Simulation summary

V(In)[0] (site 2 of 3) in ordered In₀.₅Al₀.₅N in Cm (32-atom cell) was studied in DFT-r2SCAN, where its mean outward displacement of first-shell atoms from the defect site equals 0.129 Å and its largest displacement of a host atom equals 0.172 Å. Within DFT-HSE06, ZnCuMo₂O₈ in P1̄ is found to have a theoretical E_gap of 2.89 eV. Within DFT-r2SCAN, Fe(Cd) in wurtzite cadmium sulphide (1 in 18) (remark: doubtful: the run may have ended in a false, metastable or unconverged electronic or spin state) is found to have a theoretical largest spacing between adjacent energy levels near the Fermi level of 1.389 eV and a theoretical energy separation between the highest filled and lowest empty states of 0.000 eV. In experiments on undoped CdS (greenockite, P63mc), the band gap is 2.4 eV. Hf₃Zn₂In in P4/mmm was studied in PET-OMat-S (machine-learned potential), where its cell volume per atom equals 19.3 Å³ per atom. Within DFT-r2SCAN, the (100) surface of KAuTe2 in P4/mbm (8.0 Å film) is found to have an ionisation energy of 5.50 eV. NiCuAl₂(110) surface in Fm3̄m (4.1 Å film) was studied in DFT-r2SCAN (remark: doubtful), where its DOS within ~0.2 eV of EF equals 0.309 states/eV per atom. V(Pd)[0] (next to 4 Nb and 8 Pd) in CaNbPd₆ in P4/mmm (32-atom cell, from the pure elements) was studied in OFR2 (remark: doubtful: it includes the strain energy of another functional's geometry), where its formation enthalpy equals 1.98 eV. A (001)-cut slab of Ti₄CSb₂ (about 14 Å thick (on the ordered crystal's own axes), with V for the outermost Ti) was studied in DFT-PBEsol, where its DOS within ~0.2 eV of EF equals 0.752 states/eV per atom and its electron spin polarization in an energy window around EF equals -0.64 %. Within DFT-r2SCAN, V(Ba)[0] in Ba₂AuN₂ in P1̄ (30-atom cell, from the pure elements) is found to have a formation enthalpy of 2.90 eV. The (110) surface of Sc8C2O in C2/m (11.2 Å film) was studied in HSEsol, where its E_vac − EF equals 3.03 eV. GaBN₂(112̄0) surface in P3m1 (7.2 Å film) was studied in DFT-HSE06, where its surface energy per unit area equals 0.58 J m-2. Within r2SCAN+D3(BJ), Na substituting for Ta (site 3 of 3) in TaSe2 in P-6m2 (1 in 12) is found to have a mean dopant–neighbour distance over the 6 closest atoms of 3.012 Å and a relative change in volume per atom of 3.320 %. A (110)-cut slab of NbCu₂ (about 10 Å thick ({100} on the underlying cubic axes)) was studied in mBEEF, where its DOS within ~0.2 eV of EF equals 0.704 states/eV per atom. Within DFT-PBEsol, CsTl₄I₅(001) surface in Immm (12.5 Å film) is found to have an ionisation energy of 5.19 eV. Sr₂AuAl in R3m was studied in r2SCAN+SOC (remark: doubtful: it includes the strain energy of another functional's geometry), where its E_f equals -0.54 eV per atom. Within DFT-HSE06, a 2D sheet of Th₂S₂SeH₂ is found to have an ionisation energy of 7.84 eV. A neutral Mg vacancy in BaMgAg in I4/mmm (30-atom cell) was studied in HSE03, where its DOS within ~0.4 eV of EF equals 0.674 states/eV per atom. Ni(Mn) in MnAl₆ in Cmcm (1 in 4) was studied in HISS, where its DOS within ~0.4 eV of EF equals 0.218 states/eV per atom. Within DFT-PBEsol, a neutral S interstitial in Mn2Cr3AlS8 in R-3m (28-atom cell) is found to have a theoretical energy separation between the highest filled and lowest empty states of 0.071 eV and a theoretical largest spacing between adjacent energy levels near the Fermi level of 0.315 eV. A sheet of Mn2CoO6 was studied in r2SCAN+rVV10, where its largest on-site spin moment equals 2.678 μB. Within BEEF-vdW, a (110) film of Ti2VSn (about 12 Å thick (on the ordered crystal's own axes), with Ge for the outermost Sn) is found to have an electron spin polarization in an energy window around EF of -17.85 % and a largest on-site spin moment of 1.431 μB. V(Au)[0] in ordered Ba₀.₅Ca₀.₅AuAs in P3̄m1 (24-atom cell, from the pure elements) was studied in MACE-MPA-0 (machine-learned potential), where its formation enthalpy equals 0.63 eV. Within DFT-PBEsol, Pb₄SnSe₄Te in R3̄m is found to have a cell volume per atom of 28.9 Å³ per atom. Within DFT-r2SCAN, Cd₃Mg₂ZnSe₅Te in Cm is found to have an E_f of -0.93 eV per atom. Within DFT-HSE06, P(N) (site 3 of 8) in ordered TaW₀.₅Mo₂.₅N₄ in P3m1 (4.17% P) is found to have a DOS within ~0.4 eV of EF of 0.293 states/eV per atom. NiAgCu₂(112̄0) surface in R3m (6.6 Å film) was studied in HISS (remark: doubtful), where its E_vac − EF equals 4.10 eV. InSnSb(112̄0) surface in P6₃mc (6.4 Å film) was studied in DFT-PBEsol, where its surface energy per unit area equals 0.38 J m-2. Within PBE0@PBE, V(W)[0] (next to 3 S and 3 Se) in a sheet of W₂SnS₄Se₂ (27-atom cell) is found to have a theoretical largest spacing between adjacent energy levels near the Fermi level of 1.553 eV and a theoretical energy separation between the highest filled and lowest empty states of 1.553 eV. Within DFT-r2SCAN, Se(S)[0] (next to 3 Sn) in TaSn₂S₂Se₄ in P3m1 (36-atom cell) is found to have a DOS within ~0.4 eV of EF of 0.237 states/eV per atom. IrRuRh₃Pt₂ in Cm was studied in r2SCAN+SOC, where its DOS within ~0.4 eV of EF equals 1.217 states/eV per atom. I substituting for Cl in a sheet of TlOCl (1 in 8) was studied in DFT-HSE06 (remark: doubtful), where its ionisation energy equals 8.00 eV. CaMg₅Pt₆(010) surface in Cmmm (6.4 Å film) was studied in DFT-HSE06, where its E_vac − EF equals 4.18 eV.